Simulation summary

PET-MAD-S 1.6 (machine-learned potential) predicts that Sr3SSe2 (P-3m1) (uniaxial [1-100] strain of +1%) has a volume of 29.9 Å^3/atom.
r2SCAN+rVV10 predicts that intermetallic MgNi2In (P6_3/mmc) has an electronic DOS in a window of about ±0.2 eV centered on the Fermi energy of 0.590 states/eV per atom.
G0W0+BSE predicts that CaC2 (calcium dicarbide) (P4_2/mnm) has a refractive index at 589 nm including excitonic effects of 1.906. When CaC2 (tetragonal, I4/mmm) is measured, the refractive index is 1.75 (at 589 nm, 298 K).
PET-MAD-S 1.6 (machine-learned potential) gives MgHg4Te5 (R3m) a K0 of 38 GPa.
r2SCAN-L predicts that intermetallic Ag2Al (P-62m) has an electronic DOS in a window of about ±0.2 eV centered on the Fermi energy of 0.281 states/eV per atom.
PET-OMat-S (machine-learned potential) predicts that ordered Hf0.75Zr0.25O2 (P2/m) has a lowest zone-center optical phonon frequency (negative if imaginary) of 77.29 cm^-1, a mean phonon thermal conductivity κph at a temperature of 300 K of 12.53 W/(m K) and a lattice thermal conductivity (κxx + κyy + κzz)/3 at 300 K with one isotope per element of 12.61 W/(m K).
M06-SX predicts that Zr4AgCu (P4/mmm) has an electronic DOS in a window of about ±0.2 eV centered on the Fermi energy of 0.369 states/eV per atom.
HSE06 hybrid DFT predicts that D022 titanium trialuminide (I4/mmm) has an electronic DOS in a window of about ±0.2 eV centered on the Fermi energy of 0.316 states/eV per atom and an average band velocity magnitude at EF of 6.416 10⁵ m/s.
SCAN predicts that the scandium aluminum boride ScAl3B8 (P6/mmm) (remark: doubtful: it includes the strain energy of another functional's geometry) has a heat of formation of -0.25 eV atom⁻¹.
HSE06 hybrid DFT gives KIrTe2 (P63/mmc) an electron effective mass m* of 0.27 m_e.
r2SCAN meta-GGA predicts that intermetallic Cu5Sn (F-43m) has an a of 6.847 Å, a crystal density of 9.030 g/cc and a mean NN distance of 2.553 Å.
PBEsol+SOC gives rhombohedral nickel(III) fluoride (R-3c) a net spin moment of 0.25 Bohr magnetons per atom.